{"formula": "(11-20)-oriented trigonal MoZnInF6 surface", "sg": "P312, #149", "case": "slab thickness = 8.2 Å", "xc": "DFT-LDA", "remark": "doubtful: it includes the strain energy of another functional's geometry", "specific surface energy [J/m2]": 0.72}
{"formula": "tetragonal Ir12Co2Ni", "sg": "I4/m, #87", "xc": "PBEsol+DMFT", "computed band gap Eg [eV]": 0.00}
{"formula": "W3Ag", "sg": "Immm", "case": "(010) surface, 4.4 Å film", "xc": "optB88-vdW", "remark": "doubtful: it includes the strain energy of another functional's geometry", "specific surface energy [J/m2]": 2.21}
{"formula": "(100)-oriented monoclinic MnAu6Ag2 surface", "sg": "C2/m, #12", "case": "slab thickness = 8.6 Å", "xc": "HSE06 hybrid DFT", "computed band gap Eg [eV]": 0.00}
{"formula": "BaPbHf2O6", "sg": "Imm2", "xc": "GGA-PBEsol", "lattice parameter along the a axis [Å]": 5.853, "unit-cell edge length b [Å]": 8.256, "lattice parameter c [Å]": 5.910}
{"formula": "tetragonal Nb4O5", "sg": "P4_2/nmc, #137", "case": "iron dopant on a niobium site, 1 in every 16 substituted", "xc": "r2SCAN+rVV10", "remark": "doubtful: the cells may be in different spin or electronic states, so their differences needn't come from the stated change", "substitution energy E_sub [eV]": 2.47}
{"formula": "(110)-oriented tetragonal Au5Cu surface", "sg": "P4/mmm, #123", "case": "slab thickness = 6.1 Å", "xc": "r2SCAN+SOC", "remark": "doubtful", "average DOS within approximately ±0.2 eV of the Fermi level [states/eV per atom]": 0.354}
{"formula": "tetragonal Ba2ZnIn3Ga4", "sg": "P-4m2, #115", "xc": "GGA-PBEsol", "average DOS within approximately ±0.4 eV of the Fermi level [states/eV per atom]": 0.317}